Computed values

| Compound | Space group | Case | Theory | Remark | Result |
|---|---|---|---|---|---|
| full-Heusler Co2FeAl | - | single silver impurity atom | r2SCAN meta-GGA | it replaces Co; with a chemical potential of -0.45 eV for the replaced atom | heat of solution from its element 1.02 eV |
| rock-salt ZrN | Fm-3m | dilute Co solute | r2SCAN meta-GGA | it replaces Zr; with a chemical potential of -2.72 eV for the replaced atom | heat of solution from its element 0.88 eV |
| anti-CdI2-type disilver fluoride | - | single copper impurity atom | r2SCAN meta-GGA | it replaces Ag; with a chemical potential of -0.2 eV for the replaced atom | heat of solution from its element 0.18 eV |
| Heusler Co2MnGa | - | single aluminum impurity atom | r2SCAN meta-GGA | it replaces Ga; with a chemical potential of -0.43 eV for the replaced atom | heat of solution from its element -0.96 eV |
| gupeiite (triiron silicide) | - | single chromium impurity atom | r2SCAN meta-GGA | it replaces Fe; with a chemical potential of -0.13 eV for the replaced atom | heat of solution from its element 0.01 eV |
| CrNb4S8 | P63/mmc | dilute Sn solute | r2SCAN meta-GGA | it replaces Cr; with a chemical potential of -2.48 eV for the replaced atom | heat of solution from its element 0.07 eV |
| Cu2HgSnTe4 | I-42m | single cobalt impurity atom | r2SCAN+rVV10 | it replaces Hg; with a chemical potential of -0.25 eV for the replaced atom | heat of solution from its element 0.20 eV |
| ε-hafnium dihydride | - | single silicon impurity atom | r2SCAN meta-GGA | it replaces Hf; with a chemical potential of -0.38 eV for the replaced atom | heat of solution from its element 4.01 eV |
| SrPdIn4 | Cmcm | single vanadium impurity atom | r2SCAN meta-GGA | it replaces Pd; with a chemical potential of -1.14 eV for the replaced atom | heat of solution from its element 1.09 eV |
| YB12 | Fm-3m | dilute Si solute | r2SCAN meta-GGA | it replaces B; with a chemical potential of -0.02 eV for the replaced atom | heat of solution from its element 1.57 eV |
| CoB (cobalt monoboride) | Pnma | single silicon impurity atom | r2SCAN meta-GGA | it replaces B; with a chemical potential of -0.57 eV for the replaced atom | heat of solution from its element 0.82 eV |
| Hf2Ag | I4/mmm | dilute Cu solute | r2SCAN meta-GGA | it replaces Ag; with a chemical potential of -0.32 eV for the replaced atom | heat of solution from its element -0.26 eV |
| WC-type niobium mononitride | - | single bismuth impurity atom | r2SCAN meta-GGA | it replaces Nb; with a chemical potential of -1.63 eV for the replaced atom | heat of solution from its element 5.26 eV |
| Co2AlSi2 | P-3m1 | single antimony impurity atom | r2SCAN meta-GGA | it replaces Si; with a chemical potential of -0.2 eV for the replaced atom | heat of solution from its element 1.55 eV |
| ε-tantalum mononitride | P-62m | dilute point defect O_{N} | r2SCAN meta-GGA | with a chemical potential of -2.33 eV for the replaced atom | heat of solution from its element -2.97 eV |
| CuAl2-type diiron boride | - | single manganese impurity atom | r2SCAN meta-GGA | it replaces Fe; with a chemical potential of -0.19 eV for the replaced atom | heat of solution from its element -0.18 eV |
| Y5Ru2 | C2/c | single selenium impurity atom | r2SCAN meta-GGA | it replaces Ru; with a chemical potential of -0.91 eV for the replaced atom | heat of solution from its element -3.47 eV |
| α-titanium | P63/mmc | single silicon impurity atom | r2SCAN meta-GGA | it replaces Ti | heat of solution from its element -1.55 eV; heat of solution at saturation 0.60 eV; change of volume -7.3 Å³ per solute atom; strongest binding with a neighbouring vacancy 0.13 eV |
| CsCl-type rhodium aluminide | - | single tin impurity atom | r2SCAN meta-GGA | it replaces Al; with a chemical potential of -2.33 eV for the replaced atom | heat of solution from its element 0.13 eV |
| hexagonal Sb2Te | - | single ruthenium impurity atom | r2SCAN+rVV10 | it replaces Sb; with a chemical potential of 0.0 eV for the replaced atom | heat of solution from its element 0.14 eV |
| rock-salt yttrium arsenide | - | single tantalum impurity atom | r2SCAN meta-GGA | it replaces Y; with a chemical potential of -3.63 eV for the replaced atom | heat of solution from its element -0.03 eV |
| ε-tungsten semicarbide | - | dilute point defect Ti_{W} | r2SCAN meta-GGA | with a chemical potential of 0.0 eV for the replaced atom | heat of solution from its element -2.00 eV |
| Ti5Ge3 | P63/mcm | dilute Cu solute | r2SCAN meta-GGA | it replaces Ge; with a chemical potential of -1.94 eV for the replaced atom | heat of solution from its element 0.07 eV |
| BaNb7O9 | P4/mmm | single iridium impurity atom | r2SCAN meta-GGA | it replaces O; with a chemical potential of -4.47 eV for the replaced atom | heat of solution from its element 3.05 eV |